DFT results

1. tetragonal CoTi2 (I4/mmm, tetragonal): DFT (r2SCAN) (remark: doubtful: it includes the strain energy of another functional's geometry) formation energy -0.26 eV per atom
2. tetragonal Ga3Pt4ScLa2 (P-4m2, tetragonal), neutral platinum antisite on the gallium site (PtGa) (8-fold site), cell size N_atoms = 30: DFT (r2SCAN) density of states within about 0.4 eV of the Fermi level 0.653 states/eV per atom